TASK on r2SCAN geometries gives α-Ga2O3 (R-3c) doped with Sb on 3.12% of the Ga sites (1.3×10²¹ cm⁻³) (periodic dopants in charge state q = 0, undoped lattice parameters from r2SCAN, w/o SOC) (remark: not checked against measurements) a mean energy of the Sb p level in the conduction band (above the valence band edge) of 7.23 eV, a bottom of the Sb p level in the conduction band (above the valence band edge) of 7.02 eV, a top of the Sb p level in the conduction band (above the valence band edge) of 7.39 eV, a filling of the Sb p level in the conduction band of 0.0 % and a share on Sb of the Sb p level in the conduction band of 37 %.